Task: estimate the r2SCAN+D3(BJ) result for Sb-site Cd (site 2 of 2) in CaSb (space group P-62m) (1 in 18) (remark: doubtful).
Answer: energy of substitution 1.24 eV

Q: What does r2SCAN give for Au substituting for Fe in Ba2FeWO6 (space group Fm-3m) (1 in 4)?
A: The a is 8.196 angstrom, the mean dopant–neighbour distance over the 6 closest atoms is 2.249 angstrom and the change in average atomic volume is 3.873 %.

Q: What does LDA give for a two-dimensional structure of Sn2O3 (space group R-3) (2 layers)?
A: The electron affinity is 2.76 eV.

Q: What does rev-vdW-DF2 give for a neutral C interstitial in BaPt2InSn (space group P-1) (30-atom cell)?
A: The density of states N(E) averaged over approximately EF ± 0.4 eV is 0.535 states/eV per atom.